Computed values

With DFT (r2SCAN), we obtain for cubic Ca$_{3}$Rh$_{4}$Sn$_{13}$ (Pm$\bar{3}$n) an elastic modulus c$_{11}$ of 138 GPa, an elastic modulus c$_{12}$ of 50.5 GPa and an elastic modulus c$_{44}$ of 22.3 GPa. In experiments on it, the C11 is 139.1 GPa (ternary stannide, 200 K), the C12 is 73.3 GPa (ternary stannide, 200 K) and the C44 is 18.6 GPa (ternary stannide, 200 K).
Calculations on monoclinic Mg$_{2}$TiTaN$_{4}$ (P2/m) with DFT (r2SCAN) yield an elastic modulus c$_{44}$ of 134 GPa, an elastic modulus c$_{55}$ of 133 GPa, an elastic modulus c$_{66}$ of 198 GPa, an elastic modulus c$_{15}$ of 10.1 GPa, an elastic modulus c$_{25}$ of -10.7 GPa and an elastic modulus c$_{35}$ of -1.3 GPa.
With DFT (r2SCAN), we obtain for orthorhombic Cu$_{2}$Au$_{6}$Al (Fmmm) an elastic modulus c$_{44}$ of 43.8 GPa, an elastic modulus c$_{55}$ of 23.4 GPa and an elastic modulus c$_{66}$ of 36.7 GPa.
Calculations on tetragonal Ba$_{2}$Ga$_{3}$Al$_{4}$Si (P$\bar{4}$m2) with DFT (r2SCAN) yield an elastic modulus c$_{11}$ of 93.2 GPa, an elastic modulus c$_{12}$ of 40.0 GPa, an elastic modulus c$_{13}$ of 35.2 GPa, an elastic modulus c$_{33}$ of 108 GPa, an elastic modulus c$_{44}$ of 54.6 GPa and an elastic modulus c$_{66}$ of 38.7 GPa.
Calculations on orthorhombic Ca$_{2}$Pd$_{8}$As (Amm2) with DFT (r2SCAN) yield an elastic modulus c$_{11}$ of 191 GPa, an elastic modulus c$_{12}$ of 73.6 GPa, an elastic modulus c$_{13}$ of 97.5 GPa, an elastic modulus c$_{22}$ of 153 GPa, an elastic modulus c$_{23}$ of 99.0 GPa and an elastic modulus c$_{33}$ of 171 GPa.
Calculations on tetragonal LaZn$_{3}$Ga (I4mm) with DFT (r2SCAN) yield an elastic modulus c$_{11}$ of 155 GPa, an elastic modulus c$_{12}$ of 25.4 GPa, an elastic modulus c$_{13}$ of 57.1 GPa, an elastic modulus c$_{33}$ of 118 GPa, an elastic modulus c$_{44}$ of 58.0 GPa and an elastic modulus c$_{66}$ of 41.9 GPa.
With DFT (r2SCAN), we obtain for YAu3Si2 (C2/m) (remark: elastically unstable) an elastic modulus c$_{46}$ of 7.9 GPa.
Calculations on orthorhombic C$_{8}$H$_{8}$O$_{4}$W (Aea2) with r2SCAN+rVV10 yield an elastic modulus c$_{11}$ of 18.0 GPa, an elastic modulus c$_{12}$ of 6.3 GPa, an elastic modulus c$_{13}$ of 3.0 GPa, an elastic modulus c$_{22}$ of 19.6 GPa, an elastic modulus c$_{23}$ of 4.4 GPa and an elastic modulus c$_{33}$ of 25.5 GPa.
With DFT (r2SCAN), we obtain for orthorhombic Mn$_{2}$C (Pbcn) an elastic modulus c$_{44}$ of 95.4 GPa, an elastic modulus c$_{55}$ of 89.1 GPa and an elastic modulus c$_{66}$ of 78.0 GPa.
With DFT (r2SCAN), we obtain for monoclinic AgCuScF$_{6}$ (C2/c) an elastic modulus c$_{46}$ of -3.6 GPa.
Calculations on tetragonal BaGa$_{2}$Al$_{2}$ (I4/mmm) with DFT (r2SCAN) yield an elastic modulus c$_{11}$ of 108 GPa, an elastic modulus c$_{12}$ of 26.4 GPa, an elastic modulus c$_{13}$ of 35.6 GPa, an elastic modulus c$_{33}$ of 98.9 GPa, an elastic modulus c$_{44}$ of 45.6 GPa and an elastic modulus c$_{66}$ of 45.9 GPa.
Calculations on orthorhombic BaPdAl$_{4}$ (Pmma) with DFT (r2SCAN) yield an elastic modulus c$_{11}$ of 117 GPa, an elastic modulus c$_{12}$ of 43.1 GPa, an elastic modulus c$_{13}$ of 23.6 GPa, an elastic modulus c$_{22}$ of 125 GPa, an elastic modulus c$_{23}$ of 37.1 GPa and an elastic modulus c$_{33}$ of 73.5 GPa.
With DFT (r2SCAN), we obtain for hexagonal SrIr$_{6}$SiAs$_{3}$ (P$\bar{6}$m2) an elastic modulus c$_{11}$ of 370 GPa, an elastic modulus c$_{12}$ of 148 GPa, an elastic modulus c$_{13}$ of 157 GPa and an elastic modulus c$_{33}$ of 323 GPa.
With r2SCAN+rVV10, we obtain for monoclinic KSeCN (potassium selenocyanate) (P2$_{1}$/c) an elastic modulus c$_{11}$ of 20.8 GPa, an elastic modulus c$_{12}$ of 8.5 GPa, an elastic modulus c$_{13}$ of 13.7 GPa, an elastic modulus c$_{22}$ of 29.0 GPa, an elastic modulus c$_{23}$ of 11.4 GPa and an elastic modulus c$_{33}$ of 14.8 GPa.
Calculations on trigonal Mg$_{7}$In$_{2}$ (P$\bar{3}$1m) with DFT (r2SCAN) yield an elastic modulus c$_{11}$ of 64.9 GPa, an elastic modulus c$_{12}$ of 32.0 GPa, an elastic modulus c$_{13}$ of 28.1 GPa, an elastic modulus c$_{33}$ of 77.9 GPa, an elastic modulus c$_{44}$ of 22.2 GPa and an elastic modulus c$_{15}$ of 4.2 GPa.
Calculations on BaSb2S4 (P21/c) with r2SCAN+rVV10 yield an elastic modulus c$_{44}$ of 19.7 GPa, an elastic modulus c$_{55}$ of 16.9 GPa, an elastic modulus c$_{66}$ of 21.2 GPa, an elastic modulus c$_{15}$ of -1.8 GPa, an elastic modulus c$_{25}$ of -1.0 GPa and an elastic modulus c$_{35}$ of -4.0 GPa.
Calculations on triclinic PdIrSe$_{6}$ (P$\bar{1}$) with r2SCAN+rVV10 yield an elastic modulus c$_{11}$ of 167 GPa, an elastic modulus c$_{12}$ of 32.4 GPa, an elastic modulus c$_{13}$ of 24.9 GPa, an elastic modulus c$_{22}$ of 151 GPa, an elastic modulus c$_{23}$ of 0.7 GPa and an elastic modulus c$_{33}$ of 64.4 GPa.
Calculations on Ti2Ta4Nb (P-1) with DFT (r2SCAN) yield an elastic modulus c$_{44}$ of 46.3 GPa, an elastic modulus c$_{55}$ of 46.6 GPa, an elastic modulus c$_{66}$ of 43.7 GPa, an elastic modulus c$_{14}$ of 2.2 GPa, an elastic modulus c$_{15}$ of -2.7 GPa and an elastic modulus c$_{16}$ of -10.6 GPa.
With DFT (r2SCAN), we obtain for orthorhombic ScZr$_{2}$Al$_{3}$ (Imma) an elastic modulus c$_{44}$ of 96.0 GPa, an elastic modulus c$_{55}$ of 43.7 GPa and an elastic modulus c$_{66}$ of 96.3 GPa.
Calculations on orthorhombic Ni$_{5}$PtZn$_{2}$ (Cmmm) with DFT (r2SCAN) yield an elastic modulus c$_{44}$ of 114 GPa, an elastic modulus c$_{55}$ of 113 GPa and an elastic modulus c$_{66}$ of 113 GPa.
With DFT (r2SCAN), we obtain for rhombohedral Sr$_{3}$Rh$_{7}$Si$_{2}$ (R$\bar{3}$m) an elastic modulus c$_{11}$ of 185 GPa, an elastic modulus c$_{12}$ of 71.6 GPa, an elastic modulus c$_{13}$ of 83.2 GPa, an elastic modulus c$_{33}$ of 214 GPa, an elastic modulus c$_{44}$ of 41.0 GPa and an elastic modulus c$_{14}$ of 9.9 GPa.
Calculations on Sc4MgO (C2/c) with DFT (r2SCAN) yield an elastic modulus c$_{11}$ of 112 GPa, an elastic modulus c$_{12}$ of 39.7 GPa, an elastic modulus c$_{13}$ of 41.2 GPa, an elastic modulus c$_{22}$ of 113 GPa, an elastic modulus c$_{23}$ of 55.3 GPa and an elastic modulus c$_{33}$ of 105 GPa.
Calculations on orthorhombic Sr$_{5}$Fe$_{5}$O$_{14}$ (Pmmm) with r2SCAN+U yield an elastic modulus c$_{11}$ of 261 GPa, an elastic modulus c$_{12}$ of 106 GPa, an elastic modulus c$_{13}$ of 93.3 GPa, an elastic modulus c$_{22}$ of 266 GPa, an elastic modulus c$_{23}$ of 97.6 GPa and an elastic modulus c$_{33}$ of 245 GPa.
With DFT (r2SCAN), we obtain for orthorhombic La$_{2}$Cu$_{3}$Si (Fmmm) an elastic modulus c$_{44}$ of 25.8 GPa, an elastic modulus c$_{55}$ of 22.7 GPa and an elastic modulus c$_{66}$ of 21.0 GPa.